First-principles data

Compound	Space group	Case	Theory	Mean NN distance [angstrom]	Average distance from the Ca site to its 6 nearest neighbors [angstrom]
ordered CaTe0.25Se0.75	No. 166	lattice parameters set to Sr4TeSe3 values	DFT (r2SCAN)	3.175	3.192